Simulation summary

HSE run on monoclinic BiSbS3 (C2), +3.6% biaxial strain in the (100) plane, other dimensions held finished: computed smallest valence-to-conduction band gap at the same k-point = 2.144 eV
HSE06@PBE run on tetragonal LuSi2TaO8 (I-4) finished: computed smallest valence-to-conduction band gap at the same k-point = 5.529 eV
HSE run on orthorhombic Li2NiO2 (Immm) finished: computed smallest valence-to-conduction band gap at the same k-point = 4.100 eV
GGA-PBE run on trigonal ScAl4BN6 (P3m1), on the lattice of GaAl4BN6 finished: computed smallest valence-to-conduction band gap at the same k-point = 3.114 eV